{"formula": "polar orthorhombic (Pca21) HfO2 with Sn on 3.12% of the cation sites and uncompensated vacancies on 1.56% of the O sites", "case": "stress-free, one quasi-random Hf31SnO63 cell, uniform polarization reversal through the tetragonal structure", "xc": "LDA", "remark": "the same calculation in r2SCAN+rVV10 missed its lab check; real films switch at far lower fields", "theoretical intrinsic coercivity from the steepest slope of the polarization-reversal path, forward [MV/cm]": 15.4, "intrinsic coercive field from max. dE/dP along the path, backward switching [MV/cm]": 12.2}
{"formula": "gaseous WF5(NHtBu)⁻", "case": "doublet, anion of: (tert-butylamido)pentafluorotungsten", "xc": "ωB97X-D3(BJ)", "zero point energy (ZPE) [eV]": 4.064}
{"formula": "amorphous In-Ga-Zn oxide (In:Ga:Zn = 5:1:6)", "case": "Zn atom (bonded to 4 O; 3.37 Å from the defect) at interstitial H (charge -1; as a hydroxyl; nearest metals Zn at 2.4 Å, In at 2.6 Å, In at 2.8 Å, In at 2.9 Å and In at 3.1 Å)", "xc": "r2SCAN", "remark": "such values missed their lab check; a learned potential made the glass; metals trap two of the electrons, and in HSE06 such forms are almost never as stable as charge +1; includes a lasting rearrangement of the glass", "nuclear quadrupole coupling constant C_Q of ⁶⁷Zn [MHz]": 21.8, "EFG asymmetry parameter η": 0.68}
{"formula": "dimerized Si0.5Ge0.5(100)-2×1 with one H adsorbed at each end of every dimer", "case": "reaction Si-H* + Hf(NEtMe)4 → Si-Hf(NEtMe)3* + HNEtMe (ligand exchange on a hydrogen-ended surface), 1.22 nm² surface cell", "xc": "rev-vdW-DF2//r²SCAN+rVV10", "remark": "not checked against measurements; one random arrangement of the alloy", "E_ads before reaction (negative = bound) [eV]": -0.81, "reaction energy from separated reactants to separated products [eV]": -0.14, "energy of reaction from isolated reactants to isolated products, at the best site identified [eV]": -0.29, "reaction energy from separated reactants to adsorbed products, before desorption [eV]": -0.48, "product desorption energy [eV]": 0.34}